hybrid DFT (HSE06) run on bixbyite In2O3, Pd on the In site, charge 0, spin 1/2, on the In site with 6 O at a mean 2.18 Å, about Ci symmetry, nucleus: In with 6 O at 2.12 to 2.23 Å, 3.81 Å from the atom with the most spin, mean of 2 alike (remark: the isotropic part lacks core polarization) finished: isotropic ¹¹⁵In hyperfine coupling a = 7.47 MHz, axial ¹¹⁵In hyperfine coupling b (A∥ = a + 2b) = 0.40 MHz
DD-PBE0 on HSE06 geometries run on zinc-blende InP (space group F-43m), Cd on In's site next to Cd on In's site, charge -1, spin 1/2, about C2v symmetry, nucleus: In with 4 P at 2.55 to 2.56 Å, 10.54 Å from the atom with the most spin, mean of 2 alike (remark: probably depends on the cell's size; rough, as it's sensitive to the k-mesh; the isotropic part lacks core polarization) finished: isotropic ¹¹⁵In hyperfine coupling a = -18.1 MHz, axial ¹¹⁵In hyperfine coupling b (A∥ = a + 2b) = 2.08 MHz
hybrid DFT (HSE06) run on InGaZnO4 (space group P2/m), W on the In site, Ga and Zn ordered in rows, charge +2, spin 1/2, on the In site with 6 O at a mean 2.19 Å, about Ci symmetry, nucleus: In with 6 O at 2.13 to 2.30 Å, 3.34 Å from the atom with the most spin, mean of 2 alike (remark: sensitive to the k-mesh; the isotropic part lacks core polarization) finished: isotropic ¹¹⁵In hyperfine coupling a = 39.8 MHz, axial ¹¹⁵In hyperfine coupling b (A∥ = a + 2b) = 0.63 MHz
DD-PBE0 on HSE06 geometries run on wurtzite ZnO (space group P63mc), Ag on Zn's site next to In on Zn's site, charge +1, spin 1/2, about C1 symmetry, nucleus: In with 4 O at 2.01 to 2.06 Å, part of the defect, 3.55 Å from the atom with the most spin (remark: rough, as it's sensitive to the k-mesh; the isotropic part lacks core polarization) finished: isotropic ¹¹⁵In hyperfine coupling a = -3.96 MHz, axial ¹¹⁵In hyperfine coupling b (A∥ = a + 2b) = -0.26 MHz